First-principles data

Eu₃B₂O₆ (#15)
functional: r2SCAN and HSE06
electronic contribution to the dielectric constant: 3.43
ε_ion: 5.88
index of refraction: 1.85
birefringence Δn: 0.122
below-bandgap Fresnel reflectance: 0.089
high-frequency polarizability α∞: 15.8 Å³ per formula unit